Computed values

PBEsol+SOC run on Al6Rh4ReMn (space group I4/mmm) (remark: doubtful: it includes the strain energy of another functional's geometry) finished: mixing energy relative to MnRh2Al3 and ReRh2Al3 in the P4/mmm structure = -18.29 meV atom⁻¹